Computed values

| crystal | symmetry | system | functional | lowest of the three local vibrational mode energies of Cl (host atoms fixed) [meV] | energy quantum of the second-highest of the three localised chlorine vibrations with the host held fixed [meV] | energy of the highest of the three local vibrational modes of Cl in a frozen host lattice [meV] |
|---|---|---|---|---|---|---|
| TiSi₂ | Cmcm | Cl bound to the Ti vacancy, Cl at a site neighboring 8 Si | DFT (r2SCAN) | 21 | 22 | 30 |